{"compound": "water attack on the SiN_x model cluster SiF3-NHSiH3 in the aqueous phase with rupture of the Si–N bond", "system": "2 further explicit waters, in pure water, associative path", "method": "ωB97M-V/SMD//B3LYP-D4", "remark": "this method missed its lab check; no saddle was found, so a constrained structure stands in for it", "ΔE_elec of TS5 (Si-N bond rupture) relative to infinitely separated reactants [kJ mol⁻¹]": -51.2}